Within r2SCAN, Ca2 Ge2 Zn1 (C2/m, no. 12) is found to have a main component Vzz of the EFG tensor at Zn of -2.22 ×10²¹ V/m², an electric field gradient asymmetry η at the zinc nucleus of 0.07, a Zn quadrupolar coupling magnitude of 6.55 MHz and a frequency of the uppermost Zn NQR line of 1.96 MHz.
Cu1 F6 Hg1 Zn1 (C2/c, no. 15) was studied in r2SCAN+U, where its volume equals 13 Å3/atom.
Within r2SCAN, Ce1 Fe1 Ge3 (I4mm, no. 107) is found to have a net magnetization of 0.0 Bohr magnetons per atom.
Within r2SCAN, Y6ZnSi2 (Immm) is found to have a minimum Si–Si interatomic distance of 2.38 Å, a closest Y–Si contact distance of 2.87 Å and a closest Y–Zn contact distance of 3.06 Å.
Al1 Ge3 Y4 (Pmm2, no. 25) was studied in r2SCAN, where its absorptive part of the interband relative permittivity at 0.5 eV equals 28, its absorptive part of the interband relative permittivity at 0.75 eV equals 22, its absorptive part of the interband relative permittivity at 1 eV equals 21, its absorptive part of the interband relative permittivity at 1.25 eV equals 14, its absorptive part of the interband relative permittivity at 1.5 eV equals 11 and its absorptive part of the interband relative permittivity at 2 eV equals 12.
Within r2SCAN+U, CmTiO3 (Pnma) is found to have a total magnetic moment of 6 μB per formula unit and a magnetic polarization J of 1.15 T.
Within HSE06, C14H12F2MnO6 (P21/c, no. 14) is found to have a calculated bandgap of 3.7 eV.
Within r2SCAN, Al3 Cu1 Ni2 Sc3 (P-62m, no. 189) is found to have a B0 of 114 GPa.
Within r2SCAN with spin–orbit coupling, Al2 B28 Sr1 (P1, no. 1) is found to have a magnitude of the valence-band spin splitting of 0.00 meV and a conduction-band spin splitting of 0.00 meV.
Within r2SCAN shifted to the HSE06 gap, Eu1 Ge1 O8 P2 (C2/m, no. 12) is found to have a direct absorption edge (α = 1 μm⁻¹) of 2.96 eV, a calculated offset of the absorption onset above the band gap of 0.22 eV, a direct absorption edge (α = 10 μm⁻¹) of 8.71 eV, a direct-transition absorption coefficient α(589 nm) of 0.00 per μm and a photovoltaic efficiency limit of a 0.5 μm film from direct optical transitions of 5.2 %.
C6H6FN (Pca21, no. 29) was studied in r2SCAN+rVV10, where its hole effective mass along the c axis equals 1.7 mₑ, its m*h,b equals 3.6 mₑ and its a-axis hole mass mh,a equals 16 mₑ.
K2 O6 Pu1 Rb2 (C2/m, no. 12) was studied in r2SCAN, where its volume equals 20 Å3/atom.
Within r2SCAN, H6 Ni2 Pa1 (P6/mmm, no. 191) is found to have a magnetic polarization J of 0.25 T and a degree of spin polarisation at the Fermi energy of 66 %.
Cs2 Na2 Te4 Zr1 (C222, no. 21) was studied in r2SCAN+rVV10, where its closest Zr–Te contact distance equals 2.76 Å, its closest Na–Te contact distance equals 3.03 Å and its closest Cs–Te contact distance equals 3.99 Å.
Within r2SCAN, Cr1 Pd9 Sn2 (P4/mmm, no. 123) is found to have a maximum local spin magnetic moment μ_spin within a sphere of 3.39 Bohr magnetons.
Cl8 Cu2 Ga2 Se7 (C2/c, no. 15) was studied in r2SCAN+rVV10 shifted to the HSE06 gap, where its calculated offset of the absorption onset above the band gap equals 0.07 eV, its direct absorption edge (α = 10 μm⁻¹) equals 3.31 eV, its direct-transition absorption coefficient α(589 nm) equals 0.00 per μm and its photovoltaic efficiency limit of a 0.5 μm film from direct optical transitions equals 7.7 %.
V6Mo5Sb (Immm) was studied in r2SCAN, where its unscreened free-carrier plasma energy ħω_p equals 3.21 eV, its minimum unscreened ħω_p over polarizations equals 2.97 eV, its lowest plasmon frequency equals 22.50 eV, its αs (opaque sample) equals 37 %, its daylight transmittance of a 10 nm film equals 15 % and its width of the photon-energy range with hyperbolic dispersion equals 0.00 eV.
Within r2SCAN+rVV10, Ag3 Cl8 Zr1 (C222, no. 21) is found to have a closest Zr–Cl contact distance of 2.47 Å and a closest Ag–Cl contact distance of 2.52 Å.
CoRhGa2 (P4/mmm) was studied in r2SCAN, where its maximum local spin magnetic moment μ_spin within a sphere equals 0.98 Bohr magnetons.
Within r2SCAN, I1 O4 P1 Pb2 (P21/c, no. 14) is found to have an electron effective mass for density of states calculations of 0.62 mₑ, an effective density of states for electrons at T = 300 K of 1.2e+19 cm^-3, an energy offset of the second conduction band from the first of 0.29 eV, a hole effective mass mh* of 3.2 mₑ, a valence-band density-of-states effective mass of 4.6 mₑ and an effective density of states for holes at T = 300 K of 2.5e+20 cm^-3.
Within r2SCAN, Co1 Hf3 Te2 Y3 (P-62m, no. 189) is found to have an absorptive part of the interband relative permittivity at 3 eV of 14 and an absorptive part of the interband relative permittivity at 5 eV of 9.0.
Li2SrThCl8 (P2/m) was studied in r2SCAN+rVV10 shifted to the HSE06 gap, where its RI (long-wavelength limit) equals 1.71, its high-frequency dielectric constant ε∞ equals 2.93, its refractive index at 589 nm equals 1.74, its birefringence in the long-wavelength limit equals 0.044, its double refraction for 589 nm light equals 0.048 and its Vd equals 41.
Within r2SCAN, P1 Sb6 Ti10 (P-31m, no. 162) is found to have a plasma frequency ωp of 1.98 eV, a r.m.s. Fermi speed of 2.12 ×10⁵ m/s, an interconnect figure of merit ρλ of 28.9 ×10⁻¹⁶ Ω m², an ωp,min of 1.96 eV, a Drude plasma energy (maximum over directions) of 2.02 eV and a ρλ product along the best axis of 27.5 ×10⁻¹⁶ Ω m².
Sn2Se3S (Pmn21) was studied in r2SCAN+rVV10, where its bandgap pressure coefficient αP equals -86.4 meV/GPa, its calculated change in band gap per unit volumetric strain equals 2.11 eV, its calculated derivative of the smallest direct gap with respect to ln V equals 1.56 eV and its incompressibility K equals 24.5 GPa.